First-principles data

HSE06 hybrid DFT run on Hf4TeO11 (#2) finished: magnetic moment = 0.00 μB per atom